DFT results

[DD-PBE0 on HSE06 geometries] c-Si, Ge–vacancy pair, charge -1, spin 3/2, about C3v symmetry, nucleus: Si with 4 Si at 2.36 to 2.37 Å, 3.94 Å from the atom with the most spin, mean of 3 alike (remark: the ground state is unsure): atomic spin population (Voronoi partitioning) = 0.034 electrons